Calculated properties

[r²SCAN+rVV10] Zn adatom on Cu(111) (remark: this method missed its lab check on barriers): hopping barrier along the easiest diffusion direction = 0.055 eV
[DFT (PBEsol)] single Pt adatom on Pt(111) at +3% biaxial strain (remark: not checked against measurements): hopping barrier along the easiest diffusion direction = 0.428 eV
[r²SCAN+rVV10] Ag adatom on Al(110) (remark: this method missed its lab check on barriers): hopping barrier along the easiest diffusion direction = 0.517 eV, adatom migration barrier for hopping in the second most favourable direction = 0.877 eV, exchange diffusion barrier with a surface atom = 0.381 eV